## Hf2NiSi2 (No. 12), (010)-oriented surface, 5.8 Å slab
PBEsol results
surface energy σ: 2.6 J/m^2

## W2C (P-31m), (11-20) surface, 10.4 Å film
PBEsol results
WF: 3.9 eV
measured: W2C (phase not stated): work function 4.58 eV (thermionic emission)

## LiTl2TiCl6 (No. 164)
HSE06 results
a-axis length: 7.116 Å
c-axis lattice parameter: 6.119 Å
theoretical density: 4.184 g/cm^3
⟨dNN⟩: 2.616 Å
min. internuclear distance: 2.420 Å

## BaOsF6 (No. 148)
HISS results
remark: doubtful
hole conductivity effective mass (directional harmonic mean): 7.584 m_0

## Ba2NiCu (R3m)
HSE06 results
computed bandgap: 0.0 eV

## Mo3Rh5 (No. 38), Rh_Mo^× center (site 3 of 3), periodic cell with 32 atoms
r2SCAN results
N(E) within ~0.4 eV of EF: 0.780 states/eV per atom

## Ba3MgCd3Au4 (No. 8)
r2SCAN results
volume per atom: 27 Å^3/atom

## V2Cu5Ni (No. 115)
r2SCAN results
heat of formation: 0.1 eV per atom

## Sr2PdAg3Sb4 (No. 115), Vac_Pd^× center, periodic cell with 40 atoms
TASK results
N(E) within ~0.4 eV of EF: 0.359 states/eV per atom

## W2MoVO8, thin (010)-oriented layer, ≈10-Å-thick layer, indices in the ordered crystal's lattice basis
r2SCAN results
remark: doubtful
WF: 5.0 eV

## MnCo7 (No. 225), He_i^× center, supercell of 32 atoms, under cobalt-rich conditions
PBEsol results
formation enthalpy: 4.6 eV

## Sr2PtPd3Ga4 (P-4m2)
r2SCAN results
N(E) within ~0.4 eV of EF: 0.479 states/eV per atom

## Zn2In4SeS7 (No. 6)
rev-vdW-DF2 results
energy of mixing ΔE_mix (reference states: ZnIn2S4 and ZnIn2Se4, both in space group R3m): -2.225 meV/atom

## Ta5W4Pd (No. 123)
SG4 results
remark: doubtful: it includes the strain energy of another functional's geometry
heat of formation: -0.1 eV per atom

## Nb4AlC2P (P-6m2), Ge substituting for Al, 1 in 4
r²SCAN+D3(BJ)-ATM results
N(E) within ~0.4 eV of EF: 0.373 states/eV per atom

## Au2Cu3In (No. 189), (10-10)-oriented surface, 8.5 Å slab
optPBE-vdW results
WF: 5.1 eV